Simulation summary

1. am-InGaZnO4, hydroxyl's O at interstitial H (charge +1): r2SCAN with a full core hole (remark: such values missed their lab check; a learned potential made the glass; some sites aren't minima in HSE06; some sites include a lasting rearrangement of the glass) O K-edge XANES onset at 0.25 Mb (mean of the 6 sites with 2 In and 1 Ga nearest neighbours, broadened by 1 eV, energy scale aligned to the measured ZnO peak) 533.60 eV, O K-edge XANES onset at 0.25 Mb (mean of the 4 sites with 2 In and 1 Zn nearest neighbours, broadened by 1 eV, energy scale aligned to the measured ZnO peak) 533.49 eV, mean O K-edge absorption onset over the 3 sites bonded to 3 In (cross-section threshold 0.25 Mb, 1 eV broadening, calibrated to the measured ZnO peak) 533.43 eV, O K-edge XANES onset at 0.25 Mb (mean of the 8 sites with 1 In and 1 Ga nearest neighbours, broadened by 1 eV, energy scale aligned to the measured ZnO peak) 533.36 eV, site-averaged O K-edge XANES onset energy (8 sites with 1 In, 1 Ga, and 1 Zn nearest neighbors, 0.25 Mb cross-section criterion, 1 eV broadening, energy scale aligned with the measured ZnO peak) 533.59 eV, O K-edge XANES onset at 0.25 Mb (mean of the 4 sites with 1 In and 1 Zn nearest neighbours, broadened by 1 eV, energy scale aligned to the measured ZnO peak) 532.96 eV